DFT results

At the PBEsol level, Y₃CoAl₃Sn₂ (space group P6̄2m) shows an electrical resistivity at 300 K of 29.6 uOhm cm.

At the r2SCAN level, Ti₃Ni (space group P4/mmm) shows an electrical resistivity at 300 K of 59.8 uOhm cm.

According to PBEsol, Au₂Pt (space group Immm) (same cell size and shape as Rh₂Pt) has an electrical resistivity at 300 K of 1.4 uOhm cm.

According to PBEsol, La₃AlO (space group Pm3̄m) (sheared by +2.25% between the [110] and [001] axes) has an electrical resistivity at 300 K of 20.5 uOhm cm.

At the PBEsol level, LaIn₂ (space group Fd3̄m) shows an electrical resistivity at 300 K of 76.5 uOhm cm.

At the r2SCAN level, YCuSn (space group P4/nmm) shows an electrical resistivity at 300 K of 30.1 uOhm cm.

At the PBEsol level, LaScSbTe (space group R3m) shows an electrical resistivity at 300 K of 21.9 uOhm cm.

According to r2SCAN, Pt₃Cu (space group Cmmm) has an electrical resistivity at 300 K of 6.1 uOhm cm.

According to PBEsol, Al₃Si (space group Pm3̄m) has an electrical resistivity at 300 K of 5.3 uOhm cm.

At the r2SCAN level, NbRu₃RhAl₃ (space group Amm2) shows an electrical resistivity at 300 K of 13.1 uOhm cm.

According to r2SCAN, Sc4PS4 (space group I4/m) has an electrical resistivity at 300 K of 33.9 uOhm cm.

At the r2SCAN level, VW (space group Cmmm) (same cell size and shape as TaW) shows an electrical resistivity at 300 K of 18.7 uOhm cm.